Computed values

DFT-r2SCAN predicts that La5Au2 [C2/c] has a volume per atom of 33.0 A^3/atom.